Simulation summary

C at the Σ13 (31-40)[0001] symmetric tilt grain boundary in hcp Ru, most stable interstitial site, one solute atom per 0.83 nm² by r2SCAN (remark: this method missed its lab check) → segregation energy with respect to the interstitial solute in bulk Ru (negative if bound) -1.23 eV